Simulation summary

With r2SCAN+rVV10 with HSE06 band edges, we obtain for ZnSiAs₂ (110) on an AlSb (110) substrate a valence band offset of ZnSiAs₂ with respect to AlSb of 0.03 eV and a conduction band offset of ZnSiAs₂ with respect to AlSb of 0.17 eV.
With r2SCAN+rVV10, we obtain for Te (10-10) on Li₃TaO₄ (001) an ideal work of separation of 0.32 J/m^2, a shortest nearest-neighbour distance across the interface of 2.89 Å and an interfacial dipole of -0.24 eV.